| compound | symmetry | system | theory | remark | electron effective mass [m0] |
|---|---|---|---|---|---|
| Ba2ZrTiO6 | P4/mmm, tetragonal | -1% (001) biaxial strain | DFT (PBE) | - | 0.64 |
| SiSbAsO7 | P63, hexagonal | under 20 GPa | DFT (PBE) | - | 0.44 |
| Cs2Pb2Cl3I3 | Pmm2 | at 1.5 GPa | DFT (PBE) | - | 0.24 |
| HfZrS4 | - | free-standing 2D crystal | WC | doubtful | 0.49 |
| MgCdCl4 | P2/m | - | PBE+D3(BJ) | - | 0.42 |
| GaBP2 | P3m1, trigonal | - | PBE+D3(BJ) | doubtful: the gap is so narrow that the bands may be inverted | 0.32 |
| Pb2ZrHfO6 | P4mm, tetragonal | - | RPBE | - | 0.35 |
| WMoTe4 | P-6m2, hexagonal | -2.25% biaxial strain in (0001), no Poisson relaxation | DFT (LDA) | - | 0.39 |